Simulation summary

| compound | space group | method | result |
|---|---|---|---|
| orthorhombic Ac2 Ce1 Cu1 S5 | Cmc2$_{1}$, no. 36 | DFT (r2SCAN) | volume 24 Å³/atom |
| rokühnite (FeCl$_{2}$·2H$_{2}$O) | - | r²SCAN+U+rVV10 | elastic constant (C11) 35.3 GPa; elastic constant (C12) 24.8 GPa; elastic constant (C13) 23.6 GPa; elastic constant (C22) 55.5 GPa; elastic constant (C23) 27.6 GPa; elastic constant (C33) 60.3 GPa |
| Nb2CoB2 | Cmmm | DFT (r2SCAN) | resistivity times mean free path along worst axis 19.7 ×10⁻¹⁶ Ω m² |
| monoclinic Ac2 Pa1 Rb2 S6 | C2/m, no. 12 | r²SCAN+rVV10 | electrons per atom (filled shells, Pa 5f) 1.8; band centre from the valence band top (filled shells, Pa 5f) -1.25 eV; electrons per atom (filled shells, S 3p) 4.7; band centre from the valence band top (filled shells, S 3p) -3.26 eV |
| trigonal Cs2 Ni1 O6 Pu1 | P$\bar{3}$m1, no. 164 | r²SCAN+U | mean Bader basin volume (Cs) 36.0 Å³; mean Bader basin volume (Ni) 9.1 Å³; mean Bader basin volume (Pu) 12.8 Å³; mean Bader basin volume (O) 16.6 Å³ |
| trigonal O6 Pt1 Ru2 | P$\bar{3}$m1, no. 164 | DFT (r2SCAN) | bulk modulus 181 GPa |
| trigonal Al2 Mn1 Rh3 | P$\bar{3}$m1, no. 164 | DFT (r2SCAN) | elastic constant (C11) 354 GPa; elastic constant (C12) 132 GPa; elastic constant (C13) 121 GPa; elastic constant (C33) 361 GPa; elastic constant (C44) 107 GPa; elastic constant (C14) -11.9 GPa |
| orthorhombic Cu1 S2 Sc1 Se1 Sr1 | Cmcm, no. 63 | DFT (r2SCAN) | band centre from the valence band top (filled shells, S 3p) -3.16 eV |
| hexagonal Fe1 Ga3 Ta2 | P6$_{3}$/mmc, no. 194 | DFT (r2SCAN) | log moment slope with log volume 1.26; hydrostatic bulk modulus 180 GPa |
| Mo3Te4S2 | P3m1 | r²SCAN+rVV10 | energy of formation -0.4 eV/atom |
| tetragonal Ru2 Ta3 W1 | P4/mmm, no. 123 | DFT (r2SCAN) | interband ε2 (3 eV) 23; interband ε2 (5 eV) 17 |
| Ra2GeF8 | C2/m | DFT (r2SCAN) | energy above hull 15 meV/atom; cohesive energy 4.79 eV/atom; density 6.27 g/cm³; formation energy with spin-orbit coupling -3.530 eV/atom |